Simulation summary

rev-vdW-DF2 gives GeH$_4$ on clean Pd(111) (coverage 0.95 per nm², reacted: split into GeH (on Pd) and 3 × H (on Pd), 3 Ge-H bonds opened) a shortest interfacial Ge-Pd bond, adsorbate Ge to substrate Pd of 2.36 angstrom.